{"formula": "α-cristobalite SiO2(101) with 4.9 single silanols per nm²", "case": "band of the Si-O stretch of OH bonded to Ru and Si (one mode per cell) at the reacting site before the step O-Ru(EtCp)* + N2H4 → O-Ru(NHNH2)* + EtCpH (earlier: Ru(EtCp)(dmpd) binds at O-H and loses dmpd as Hdmpd; dmpd = 2,4-dimethylpentadienyl), 1.6 nm² cell", "xc": "DFT (PBEsol)", "remark": "such values missed their lab check in r2SCAN+rVV10; another conformer than in r2SCAN+rVV10", "band position (harmonic approximation) [cm⁻¹]": 846}